Calculated properties

We ran MACE-MPA-0 (machine-learned potential) on monoclinic AgCu₅O₂ (Cm, #8) and found that its energy of formation is -0.2 eV per atom.
When the (100) tetragonal MnAuCs₂Br₆ surface (I4/mmm, #139) (11.6 Å thick layer) is calculated with DFT (PBEsol), the net moment is 0.4 μB per atom.
We ran r2SCAN+rVV10 on monoclinic ordered Sn₀.₂₅Ge₀.₇₅ (P2/m, #10) and found that its density of states within about 0.2 eV of the Fermi level is 0.045 states/eV per atom.
We ran rev-vdW-DF2 on monoclinic Ga₁₉Al₂Cu₃Ba₆ (C2, #5) (intermediate pair configuration) and found that its density of states within about 0.4 eV of the Fermi level is 0.346 states/eV per atom.